Co (P63/mmc), step along [-12-10] on the (10-10) surface, unreconstructed, terrace ending in a close pair of planes, one layer high, from the vicinal (20-21) surface with terraces 7.9 Å wide, second lowest-energy edge termination in PBEsol, whose least coordinated atom is Co with 6 neighbours by r2SCAN+rVV10 on rescaled PBEsol geometries (remark: such dipoles came out smaller than the few measured ones) → step-induced dipole moment μ per edge repeat (μ > 0 lowers the work function) 0.229 D